the reaction Ni(CH3N(CH3)CH2C(CH3)O)(dmap)* → Ni(dmap)* + CH3N(CH3)CH2C(CH3)O* on Ni-terminated δ-Ni2Si(100) (axes b < a < c), dmap: 1-dimethylamino-2-propoxide / RPBE//rev-vdW-DF2 (remark: the surface itself rearranges; the barrier may be too low, as DFT didn't follow the whole path; the barrier may be far too high, as the path may not begin at the reactant's lowest pose) / forward barrier E_a,fwd, referenced to the adsorbed reactant: 0.20 eV
surface reaction SiICH₂CHCH₂_ads → CH₂CHCH₂_ads + SiI_ads at the Co/Si-terminated (100) surface of CoSi / optB88-vdW//rev-vdW-DF2 (remark: the same calculation in rev-vdW-DF2 missed its lab check) / forward barrier E_a,fwd, referenced to the adsorbed reactant: 0.98 eV
decomposition of SiBrCl* into SiCl* and Br* over Si/Ti-terminated TiSi₂(131) in the C54 phase (lattice constants ordered a < b < c) / r2SCAN+rVV10//rev-vdW-DF2 (remark: the same calculation in rev-vdW-DF2 missed its lab check; further bonds break past the saddle) / forward barrier E_a,fwd, referenced to the adsorbed reactant: 0.01 eV
bond scission in Ta(HCl)NCl* to give TaNCl* and HCl* on the N-terminated ε-TaN(101̄1) slab / optB88-vdW//rev-vdW-DF2 (remark: the same calculation in rev-vdW-DF2 missed its lab check; a reactant or product has no intact minimum) / forward barrier E_a,fwd, referenced to the adsorbed reactant: 0.34 eV
the reaction CH4* → CH3* + H* on Si-terminated Mo5Si3(110) / RPBE//rev-vdW-DF2 / forward barrier E_a,fwd, referenced to the adsorbed reactant: 1.44 eV / transition-state energy relative to the gas-phase reactant: 1.50 eV
dissociation of SiH₂N(C(CH₃)(NCH₃))(CH₃)* into Me-amd* and SiH₂* on Cu(111), Me-amd: N,N'-dimethylacetamidinate / optB88-vdW//rev-vdW-DF2 (remark: the same calculation in rev-vdW-DF2 missed its lab check) / forward barrier E_a,fwd, referenced to the adsorbed reactant: 0.82 eV
reaction Co(cyclo[CCHCHCHCH])(Cp)* → Co(Cp)* + cyclo[CCHCHCHCH]* on Al/Co-terminated CoAl(110) / optB88-vdW//rev-vdW-DF2 (remark: the same calculation in rev-vdW-DF2 missed its lab check; the program warned about an electronic state) / forward barrier E_a,fwd, referenced to the adsorbed reactant: 0.83 eV
formation of MoO₂(NH)Br* and H* from MoO₂(NH₂)Br* on the Mo/N-terminated β-Mo₂N(001) slab / r2SCAN+rVV10//rev-vdW-DF2 (remark: the same calculation in rev-vdW-DF2 missed its lab check) / forward barrier E_a,fwd, referenced to the adsorbed reactant: 1.62 eV
dissociation of adsorbed MoO₂Cl₂ into adsorbed MoO₂Cl and Cl on B-precovered Mo(110) (23.2 B atoms per nm²), 1.12 nm² surface supercell / r2SCAN+rVV10//rev-vdW-DF2 (remark: the same calculation in rev-vdW-DF2 missed its lab check on clean surfaces' barriers) / forward barrier E_a,fwd, referenced to the adsorbed reactant: 0.58 eV / transition-state energy relative to the gas-phase reactant: -1.34 eV / transition-state energy relative to that on the clean surface, both referenced to the gas phase: 3.71 eV
the reaction SiH3F* → SiH3* + F* on Ni/Si-terminated NiSi(111) / RPBE//rev-vdW-DF2 (remark: the reactant is unbound in this method, so this means little) / forward barrier E_a,fwd, referenced to the adsorbed reactant: 0.83 eV
Al(CH₃CH(CH₂)CH₃)F₂(ad) dissociation to AlF₂(ad) + CH₃CH(CH₂)CH₃(ad) over RuAl(100) (Al termination) / r2SCAN+rVV10//rev-vdW-DF2 (remark: the same calculation in rev-vdW-DF2 missed its lab check) / forward barrier E_a,fwd, referenced to the adsorbed reactant: 1.71 eV / transition-state energy relative to the gas-phase reactant: -1.16 eV
PH₃* → PH₂* + H* step on the Si-terminated PtSi(011) slab (axes b < a < c) / RPBE//rev-vdW-DF2 / forward barrier E_a,fwd, referenced to the adsorbed reactant: 0.34 eV / transition-state energy relative to the gas-phase reactant: 0.02 eV
the reaction Al(CH3)Cl2* → AlCl2* + CH3* on Al-terminated θ-CuAl2(001) / rev-vdW-DF2 (remark: this method missed its lab check) / forward barrier E_a,fwd, referenced to the adsorbed reactant: 0.70 eV / transition-state energy relative to the gas-phase reactant: -0.94 eV
the reaction CH3NCH* → CH3N* + CH* on N/Ti-terminated TiN(100) / RPBE//rev-vdW-DF2 / forward barrier E_a,fwd, referenced to the adsorbed reactant: 1.70 eV
cleavage of hydrogen from surface-bound CH₂CH, with C₂H₂ and H both staying adsorbed, on tetragonal WSi₂(112) terminated by silicon / optB88-vdW//rev-vdW-DF2 (remark: the same calculation in rev-vdW-DF2 missed its lab check) / forward barrier E_a,fwd, referenced to the adsorbed reactant: 1.39 eV
splitting of CCHCHCHCCHCHC* into co-products CHCHCHC* and CCHCHC* on the (111) face of rhodium / rev-vdW-DF2 (remark: this method missed its lab check) / forward barrier E_a,fwd, referenced to the adsorbed reactant: 1.37 eV
the reaction Al(CH3)* → Al* + CH3* on Al/Ir-terminated IrAl(110) / rev-vdW-DF2 (remark: this method missed its lab check; the barrier may be too low, as DFT didn't follow the whole path) / forward barrier E_a,fwd, referenced to the adsorbed reactant: 1.61 eV
decomposition of surface-bound Al(C₂H₅)F to surface-bound AlF and C₂H₅ on aluminum-terminated Al₃Ti(110) / rev-vdW-DF2 (remark: this method missed its lab check; the top lies below the separated reactants or products) / forward barrier E_a,fwd, referenced to the adsorbed reactant: 0.48 eV
conversion of an adsorbed C6 ring into an adsorbed C6 chain on the Si termination of Mo₃Si(110), chain-C6: a chain of bare carbon atoms, ring-C6: a ring of bare carbon atoms / r2SCAN+rVV10//rev-vdW-DF2 (remark: the same calculation in rev-vdW-DF2 missed its lab check) / forward barrier E_a,fwd, referenced to the adsorbed reactant: 0.70 eV
scission of chemisorbed SiH₂OH into adsorbed SiHOH and adsorbed H on CsCl-type RuSi(110) with Ru/Si termination / rev-vdW-DF2 (remark: this method missed its lab check) / forward barrier E_a,fwd, referenced to the adsorbed reactant: 0.51 eV
the reaction EtCpH* → (EtCp)* + H* on Ru(0001), EtCpH: 1-ethylcyclopentadiene / rev-vdW-DF2 (remark: this method missed its lab check) / forward barrier E_a,fwd, referenced to the adsorbed reactant: 0.26 eV / transition-state energy relative to the gas-phase reactant: -2.20 eV
CH₂N* → CH₂* + N* on Ni(111) / optB88-vdW//rev-vdW-DF2 (remark: the same calculation in rev-vdW-DF2 missed its lab check) / forward barrier E_a,fwd, referenced to the adsorbed reactant: 1.51 eV
cleavage of oxygen from surface-bound CO₂, with CO and O both staying adsorbed, on tetragonal MoSi₂(112) terminated by silicon / RPBE//rev-vdW-DF2 / forward barrier E_a,fwd, referenced to the adsorbed reactant: 0.61 eV / transition-state energy relative to the gas-phase reactant: 0.49 eV
reaction NbH2Cp2* → NbHCp2* + H* on Si-terminated NbSi2(10-12) / rev-vdW-DF2 (remark: this method missed its lab check) / forward barrier E_a,fwd, referenced to the adsorbed reactant: 0.47 eV
the reaction CHC* → C2* + H* on Pt(111) / r2SCAN+rVV10//rev-vdW-DF2 (remark: the same calculation in rev-vdW-DF2 missed its lab check) / forward barrier E_a,fwd, referenced to the adsorbed reactant: 1.51 eV
the reaction CH3CO* → CH2CO* + H* on W(110) / r2SCAN+rVV10//rev-vdW-DF2 (remark: the same calculation in rev-vdW-DF2 missed its lab check) / forward barrier E_a,fwd, referenced to the adsorbed reactant: 0.39 eV
elementary step CH₃CNCH₃* → CH₃NCCH₂* + H* at the Al/Ni-terminated (110) surface of NiAl / r2SCAN+rVV10//rev-vdW-DF2 (remark: the same calculation in rev-vdW-DF2 missed its lab check) / forward barrier E_a,fwd, referenced to the adsorbed reactant: 1.05 eV
elementary step CH₃CHCH₂* → CH₃CCH₂* + H* at the Al/Rh-terminated (110) surface of RhAl / rev-vdW-DF2 (remark: this method missed its lab check) / forward barrier E_a,fwd, referenced to the adsorbed reactant: 0.83 eV / transition-state energy relative to the gas-phase reactant: -0.20 eV
the reaction CH3C(CH)CH3* → CH3C(C)CH3* + H* on Al-terminated γ-TiAl(110) / r2SCAN+rVV10//rev-vdW-DF2 (remark: the same calculation in rev-vdW-DF2 missed its lab check; the slab's lower magnetic state isn't used) / forward barrier E_a,fwd, referenced to the adsorbed reactant: 0.39 eV
the reaction TaH2(Cp)* → TaH2* + (Cp)* on Si-terminated TaSi2(10-12) / r2SCAN+rVV10//rev-vdW-DF2 (remark: the same calculation in rev-vdW-DF2 missed its lab check; the surface itself rearranges; the path may rise further; the barrier may be far too high, as the path may not begin at the reactant's lowest pose; only an estimate, as no saddle converged) / forward barrier E_a,fwd, referenced to the adsorbed reactant: 2.86 eV
SiHCl* → SiH* + Cl* on Co(0001) / RPBE//rev-vdW-DF2 / forward barrier E_a,fwd, referenced to the adsorbed reactant: 0.14 eV
the reaction CCHCHC* → CHCHC* + C* on Ir(111) / optB88-vdW//rev-vdW-DF2 (remark: the same calculation in rev-vdW-DF2 missed its lab check) / forward barrier E_a,fwd, referenced to the adsorbed reactant: 1.65 eV